At the rev-vdW-DF2//r²SCAN+rVV10 level, the etch step SF4(g) → 2 F (each on 1 In) + SF2 (on 1 As) (SF4 breaking its S-F bond) on pristine InAs(110) surface (simulation cell with a 1.57 nm² cross-section parallel to the surface) (remark: not checked against measurements; the saddle may be that of another motion) shows a transition-state energy relative to the initial state of the path of 0.07 eV, an energy of the TS referenced to the separated reactants of -0.58 eV and a reverse activation barrier, Ea,rev of 0.86 eV.

According to RPBE//r²SCAN+rVV10, the etch reaction 1/2 Sc2O3(s) + 3 H(Me2amd)(g) → Sc(Me2amd)3(g) + 1.5 H2O(g) (Me2amd = N,N'-dimethylacetamidinate) of Sc₂O₃(s) in Ia-3 (remark: only r2SCAN+rVV10 has a lab check's verdict) has a ΔE_rxn per atom removed (overall reaction) of 1.76 eV.

At the DD-PBE0 on r²SCAN geometries level, Mg interstitial in a-HfO₂ (total charge +2, EF halfway between the band edges, sample mean over cells with the metal at each cell's lowest-energy site) (remark: not checked against measurements; a learned potential made the glass; the glass settled further in some cells) shows a formation energy with μ_Mg set to the energy of an isolated Mg atom of -4.52 eV.

According to transition-state theory on ωB97M-V//r²SCAN+rVV10 with a CCSD(T) cluster correction, the etch step (*O)2Si(OH)2 + HF(g) + H2O(g) → (*O)SiF(OH)2 + *OH + H2O(g) (HF breaking the Si-O back bond, with H2O as the proton's relay) on amorphous SiO₂ surface bearing 4.1 OH per square nanometre (Si site with initial Si–O bond lengths of 1.60, 1.63, 1.64 and 1.64 Å, cell area 1.45 nm²) (remark: r2SCAN+rVV10 missed its lab check on barriers; one patch of a glass that a learned potential made; one site of one small amorphous model; the surface is metastable, as it has a lower form) has a lg(k/s⁻¹) at 25 °C, reactant already adsorbed of -4.7, a lg(k/s⁻¹) at 250 °C, reactant already adsorbed of 2.2 and a lg(k/s⁻¹) at 600 °C, reactant already adsorbed of 5.8.

At the harmonic transition-state theory on rev-vdW-DF2 level, CH₂CC(a) → CH₂(a) + C2(a) at the Al-terminated Ni₂Al₃(10-11) surface (remark: this method missed its lab check on barriers) shows a log10 k_fwd (s⁻¹) at 200 °C of 0.4, a log10 k_fwd (s⁻¹) at 300 °C of 2.7, a log10 k_fwd (s⁻¹) at 400 °C of 4.3 and a log10 of the reverse rate constant in s⁻¹ at 300 °C, per site at unit coverages of 3.8.

At the RPBE on r²SCAN geometries level, Zr interstitial in a-Ru₄₆W₂₈N₂₆ (optimized from starting points in the largest free-volume pockets, avg. over sites) (remark: not checked against measurements; a learned potential made the glass) shows an incorporation energy with respect to bulk Zr of -1.78 eV.

According to r2SCAN meta-GGA, an O atom (bonded to 3 In; 2.97 Å from the defect) at interstitial H (charge -1; as H on metal; nearest metals In at 1.8 Å, In at 2.7 Å, Zn at 2.9 Å, In at 2.9 Å and Zn at 3.5 Å) in amorphous oxide of In and Zn in the atomic ratio 1:1 (remark: not checked against measurements; a learned potential made the glass; the structure isn't a minimum in HSE06; usually not the lowest form at this charge; without the cell's charged background, about 0.2 eV higher per unit of positive charge; with the core hole its sign may differ) has an initial-state O 1s core-level shift (CLS) from the mean O binding energy in the defect-free film of -0.43 eV and an initial-state O 1s core-level binding energy shift relative to the same atom in the defect-free structure of -0.36 eV.

At the r2SCAN meta-GGA level, an O atom (bonded to 3 In and 1 Zn; 3.99 Å from the defect) at an O vacancy holding two H (charge +2; as one H on metal and a hydroxyl; the missing O was bonded to 1 In, 1 Ga and 2 Zn; nearest metals Zn at 2.0 Å, Zn at 2.0 Å, In at 2.2 Å, Ga at 2.4 Å and Zn at 3.4 Å) in amorphous In-Ga-Zn-O (In:Ga:Zn = 1:1:2) (remark: not checked against measurements; a learned potential made the glass; without the cell's charged background, about 0.2 eV higher per unit of positive charge; with the core hole its sign may differ) shows an initial-state O 1s core-level shift (CLS) from the mean O binding energy in the defect-free film of 0.02 eV and an initial-state O 1s core-level binding energy shift relative to the same atom in the defect-free structure of 0.25 eV.